DFT results

Compound & Space group & Case & Functional & Result & experimental value \\
\hline
BaMg2P2 & No. 164 & at T = 600 K & r2SCAN+rVV10 & phononic part of the thermal conductivity 3.3 W/(m·K); lattice thermal conductivity κ_pure of isotopically pure material 3.3 W/(m·K); phonon thermal conductivity for a grain size of 100 nm 2.3 W/(m·K); lattice thermal diffusivity (D_lat) 2.0 mm²/s; isochoric volumetric heat capacity 1.62 MJ/(m³ K); anharmonic phonon line width in % of frequency (heat-capacity-weighted average) 2.7 & - \\
CaLuO(BO3) & No. 62 & at T = 600 K & r2SCAN & phononic part of the thermal conductivity 1.7 W/(m·K); lattice thermal conductivity κ_pure of isotopically pure material 1.7 W/(m·K); phonon thermal conductivity for a grain size of 100 nm 1.4 W/(m·K); lattice thermal diffusivity (D_lat) 0.56 mm²/s; isochoric volumetric heat capacity 2.96 MJ/(m³ K); anharmonic phonon line width in % of frequency (heat-capacity-weighted average) 7.2 & - \\
YNbN2 & No. 194 & at T = 300 K & r2SCAN & a-axis lattice thermal conductivity 97 W/(m·K); lattice thermal conductivity κl in the b direction 97 W/(m·K); κ_lat (c axis) 59 W/(m·K) & - \\
Tm2O2(CN2) & No. 164 & at T = 600 K & r2SCAN & a-axis lattice thermal conductivity 4.5 W/(m·K); lattice thermal conductivity κl in the b direction 4.5 W/(m·K); κ_lat (c axis) 3.1 W/(m·K) & - \\
BaSr2(PO4)2 & No. 166 & at T = 300 K & r2SCAN & phononic part of the thermal conductivity 1.8 W/(m·K); lattice thermal conductivity κ_pure of isotopically pure material 1.8 W/(m·K); phonon thermal conductivity for a grain size of 100 nm 1.6 W/(m·K); lattice thermal diffusivity (D_lat) 0.83 mm²/s; isochoric volumetric heat capacity 2.20 MJ/(m³ K); anharmonic phonon line width in % of frequency (heat-capacity-weighted average) 3.6 & - \\
Cd2(SeO3)F2 & No. 62 & at T = 300 K & r2SCAN & phononic part of the thermal conductivity 1.9 W/(m·K); lattice thermal conductivity κ_pure of isotopically pure material 1.9 W/(m·K); phonon thermal conductivity for a grain size of 100 nm 1.4 W/(m·K); lattice thermal diffusivity (D_lat) 0.81 mm²/s; isochoric volumetric heat capacity 2.29 MJ/(m³ K); anharmonic phonon line width in % of frequency (heat-capacity-weighted average) 4.0 & - \\
Ag2MgF8 & No. 14 & at T = 300 K & r2SCAN & phononic part of the thermal conductivity 2.1 W/(m·K); lattice thermal conductivity κ_pure of isotopically pure material 2.1 W/(m·K); phonon thermal conductivity for a grain size of 100 nm 1.7 W/(m·K); lattice thermal diffusivity (D_lat) 0.80 mm²/s; isochoric volumetric heat capacity 2.59 MJ/(m³ K); anharmonic phonon line width in % of frequency (heat-capacity-weighted average) 3.3 & - \\
SrSnTeO6 & No. 149 & at T = 600 K & r2SCAN & phononic part of the thermal conductivity 4.0 W/(m·K); lattice thermal conductivity κ_pure of isotopically pure material 4.0 W/(m·K); phonon thermal conductivity for a grain size of 100 nm 3.1 W/(m·K); lattice thermal diffusivity (D_lat) 1.5 mm²/s; isochoric volumetric heat capacity 2.61 MJ/(m³ K); anharmonic phonon line width in % of frequency (heat-capacity-weighted average) 2.4 & - \\
CdAl4P4Se & No. 160 & at T = 300 K & r2SCAN & a-axis lattice thermal conductivity 22 W/(m·K); lattice thermal conductivity κl in the b direction 22 W/(m·K); κ_lat (c axis) 5.3 W/(m·K) & - \\
LaBiAl2O6 & Imm2 & at 600 K & r2SCAN & phononic part of the thermal conductivity 2.6 W/(m·K); lattice thermal conductivity κ_pure of isotopically pure material 2.6 W/(m·K); phonon thermal conductivity for a grain size of 100 nm 2.4 W/(m·K); lattice thermal diffusivity (D_lat) 0.76 mm²/s; isochoric volumetric heat capacity 3.48 MJ/(m³ K); anharmonic phonon line width in % of frequency (heat-capacity-weighted average) 7.9 & - \\
Ba2Y(CO3)2F3 & Pbcn & at 300 K & r2SCAN & a-axis lattice thermal conductivity 1.6 W/(m·K); lattice thermal conductivity κl in the b direction 1.7 W/(m·K); κ_lat (c axis) 1.6 W/(m·K) & - \\
doubly ordered perovskite NaHoNiWO6 & - & at T = 600 K & r2SCAN+U & a-axis lattice thermal conductivity 2.5 W/(m·K); lattice thermal conductivity κl in the b direction 2.6 W/(m·K); κ_lat (c axis) 2.1 W/(m·K) & - \\
Ca2LaNbO6 & R3 & at 600 K & r2SCAN & a-axis lattice thermal conductivity 2.1 W/(m·K); lattice thermal conductivity κl in the b direction 2.1 W/(m·K); κ_lat (c axis) 1.7 W/(m·K) & - \\
zirconium disulfide & No. 11 & at T = 300 K & r2SCAN & phononic part of the thermal conductivity 9.6 W/(m·K); lattice thermal conductivity κ_pure of isotopically pure material 9.9 W/(m·K); phonon thermal conductivity for a grain size of 100 nm 5.8 W/(m·K); lattice thermal diffusivity (D_lat) 5.3 mm²/s; isochoric volumetric heat capacity 1.81 MJ/(m³ K); anharmonic phonon line width in % of frequency (heat-capacity-weighted average) 1.0 & ZrS2 (P-3m1): thermal conductivity 2.22 W/(m K) \\
thortveitite-type indium disilicate & - & at T = 600 K & r2SCAN & a-axis lattice thermal conductivity 4.5 W/(m·K); lattice thermal conductivity κl in the b direction 3.9 W/(m·K); κ_lat (c axis) 4.9 W/(m·K) & - \\
Ba3TeSe2 & P-3m1 & at 600 K & r2SCAN+rVV10 & a-axis lattice thermal conductivity 2.3 W/(m·K); lattice thermal conductivity κl in the b direction 2.3 W/(m·K); κ_lat (c axis) 2.6 W/(m·K) & - \\